First-principles data

SG4 predicts that neutral V_Mg (next to 2 Bi and 10 Mg) in BiMg8 in I4/mmm, no. 139 (72-atom cell, Mg-rich growth conditions) has a defect formation energy of 0.71 eV.
GGA-PBEsol predicts that neutral v_Si (next to 8 Mo and 2 Si) in Mo8VTaSi6 in C2, no. 5 (vs. pure elements, 32 atoms/cell) has a defect formation energy of 2.54 eV.
rev-vdW-DF2 predicts that neutral v_Mo (site 2 of 3) in VMo3SeTe7 in P3m1, no. 156 (vs. pure elements, 36 atoms/cell) (remark: doubtful) has a defect formation energy of 3.37 eV.
GGA-PBEsol gives a neutral In-on-P antisite in InBPAs in Pmm2 (32-atom cell, from the pure elements) a defect formation energy of 1.23 eV.
r²SCAN predicts that neutral In_Sc (8-fold site) in Ga2InRuSc4 in R-3m, no. 166 (vs. pure elements, 32 atoms/cell) has a defect formation energy of 1.74 eV.
SCAN predicts that neutral V_Mo (3-fold site) in MoTaC2 in P-6, no. 174 (vs. pure elements, 36 atoms/cell) (remark: doubtful: it includes the strain energy of another functional's geometry) has a defect formation energy of 3.74 eV.
MACE-MPA-0+D3(BJ) (machine-learned potential) gives neutral Te_Hg (site 2 of 4) in Hg6SeTe5 in P2, no. 3 (vs. pure elements, 24 atoms/cell) a defect formation energy of 0.47 eV.
HSE predicts that a neutral Nb vacancy (site 1 of 2) in Nb4GeSe8 in P-1 (26-atom cell, from the pure elements) (remark: doubtful: it includes the strain energy of another functional's geometry) has a defect formation energy of 3.57 eV.
HSE predicts that a neutral Al-on-Ga antisite (site 2 of 7) in Ga7AlAsSb7 in R3m (48-atom cell, from the pure elements) (remark: doubtful: it includes the strain energy of another functional's geometry) has a defect formation energy of -0.06 eV.
GGA-PBEsol predicts that neutral V_Sr in ordered SrAg2In1.5Al0.5 in P-4m2, no. 115 (vs. pure elements, 30 atoms/cell) has a defect formation energy of 3.03 eV.
r²SCAN predicts that neutral V_Bi in Bi2InSr in P4/mmm, no. 123 (vs. pure elements, 32 atoms/cell) (remark: doubtful) has a defect formation energy of 0.63 eV.
r2SCAN+D3(BJ)-ATM gives a neutral O vacancy (site 3 of 8) in MgCd2Zn5O8 in Pm (32-atom cell, from the pure elements) a defect formation energy of 2.17 eV.
WC predicts that neutral V_Y (next to 3 Hf, 12 Ni and 1 Y) in Ni8HfY3 in R3m, no. 160 (vs. pure elements, 36 atoms/cell) (remark: doubtful: it includes the strain energy of another functional's geometry) has a defect formation energy of 1.11 eV.
r²SCAN gives neutral B_i in Pd7B3 in P63mc, no. 186 (40-atom cell, Pd-rich growth conditions) a defect formation energy of 2.23 eV.
BEEF-vdW predicts that neutral V_Mg (next to 1 Se and 3 Te) in ordered Mg0.4Zn0.6Se0.8Te0.2 in R3m, no. 160 (vs. pure elements, 40 atoms/cell) (remark: doubtful) has a defect formation energy of 2.92 eV.
GGA-PBEsol predicts that a neutral O vacancy (next to 1 Nb) in VNbW2O10 in P4mm (28-atom cell, from the pure elements) (remark: doubtful) has a defect formation energy of 5.63 eV.